Calculated properties

crystal & symmetry & system & theory & remark & result \\
\hline
IGZO & P2/m & Ag at the Ga position, Ga and Zn ordered in rows, charge -1, spin 1/2, about Cs symmetry, nucleus: O with 1 Ga at 1.90 Å, 2 Zn at 2.02 Å and 1 Ag at 2.15 Å, 2.15 Å from the atom with the most spin & PBEsol on HSE06 geometries & the sign means little, as η is near 1 & quadrupole coupling eQVzz/h of ¹⁷O 1.42 MHz \\
rutile SnO2 & P42/mnm & Ga on Sn's site, charge 0, spin 1/2, about C2v symmetry, nucleus: O with 2 Sn at 2.19 Å and 1 Ga at 2.20 Å, with the most spin & r²SCAN on HSE06 geometries & - & quadrupole coupling eQVzz/h of ¹⁷O -8.42 MHz; net spin on the atom (in its Voronoi cell) 0.686 electrons \\
monoclinic HfO2 & P21/c & vacancy of O, charge -2, spin 1, on the O site with 4 Hf at a mean 2.20 Å, about C1 symmetry, nucleus: O with 4 Hf at 2.11 to 2.25 Å, 4.53 Å from the atom with the most spin & r²SCAN on HSE06 geometries & the ground state is unsure & quadrupole coupling eQVzz/h of ¹⁷O 0.46 MHz; net spin on the atom (in its Voronoi cell) 0.043 electrons \\
rutile titanium dioxide & P4$_{2}$/mnm & F at the O position, charge 0, spin 1/2, about Cs symmetry, nucleus: O with 3 Ti at 1.88 to 2.02 Å, 2.02 Å from the atom with the most spin & r²SCAN on HSE06 geometries & the sign means little, as η is near 1 & quadrupole coupling eQVzz/h of ¹⁷O 1.18 MHz \\
magnesium oxide & - & P at the O position, charge +2, spin 1/2, about C2 symmetry, nucleus: O with 6 Mg at 2.09 to 2.18 Å, 2.84 Å from the atom with the most spin, mean of 2 alike & r²SCAN on HSE06 geometries & this charge is never the stable one & quadrupole coupling eQVzz/h of ¹⁷O -0.97 MHz; net spin on the atom (in its Voronoi cell) 0.039 electrons \\
alpha-quartz SiO2 & P3221 & Zr on Si's site next to interstitial O, charge +2, spin 1, about C1 symmetry, nucleus: O with 2 Si at 1.61 to 1.62 Å, 2.57 Å from the atom with the most spin & r²SCAN on HSE06 geometries & - & quadrupole coupling eQVzz/h of ¹⁷O -5.14 MHz; net spin on the atom (in its Voronoi cell) 0.017 electrons \\
hafnium silicate & I4$_{1}$/amd & F at the O position, charge 0, spin 1/2, about Cs symmetry, nucleus: O with 1 Si at 1.64 Å and 2 Hf at 2.10 to 2.29 Å, 2.85 Å from the atom with the most spin, mean of 2 alike & PBEsol on HSE06 geometries & this charge is never the stable one; the sign means little, as η is near 1 & quadrupole coupling eQVzz/h of ¹⁷O -2.43 MHz \\
monoclinic zirconia & P2$_{1}$/c & As at the Zr position, charge 0, spin 1/2, about C1 symmetry, nucleus: O with 1 As at 1.81 Å and 2 Zr at 2.16 to 2.21 Å, 1.81 Å from the atom with the most spin & r²SCAN on HSE06 geometries & this charge is never the stable one & quadrupole coupling eQVzz/h of ¹⁷O -6.20 MHz; net spin on the atom (in its Voronoi cell) 0.123 electrons \\